First-principles data

monoclinic Cu₂CoTeO₆ [C2/c, monoclinic] by r²SCAN+U → E_form -0.99 eV per atom
tetragonal VS₂ (vanadium disulfide) [I4̄m2, tetragonal] by r²SCAN → E_form -0.99 eV per atom